DFT results

Calculations on the (10-10) surface of Co5Pd intermetallic in No. 164 (8.8 Å film) with DFT-PBEsol yield a magnetic moment of 1.50 μB/atom.
Calculations on the magnesium nickel oxide Mg4NiO5 in No. 12 with DFT-HSE06 yield a magnetic moment of 0.20 μB/atom.
With DFT-HSE06, we obtain for the (100) surface of ZrCoCu2 intermetallic in No. 139 (5.4 Å film) a magnetic moment of 0.21 μB/atom.
With DFT-r2SCAN, we obtain for the sodium molybdenum fluoride NaMoF6 in No. 225 a magnetic moment of 0.12 μB/atom.
Calculations on the (11-20) surface of SrMnTeO6 in P312 (5.1 Å film) with BEEF-vdW yield a magnetic moment of 0.33 μB/atom.
With DFT-HSE06, we obtain for the nickel hydride Ni2H in No. 164 a magnetic moment of 0.48 μB/atom.
With DFT-r2SCAN, we obtain for melilite-type Ba2CuGe2O7 (100) (12.7 Å film) (remark: doubtful: two programs disagree under PBEsol) a magnetic moment of 0.08 μB/atom.
With DFT-PBEsol, we obtain for the (110) surface of MnAu8Cu2 intermetallic in No. 12 (7.7 Å film) a magnetic moment of 0.39 μB/atom.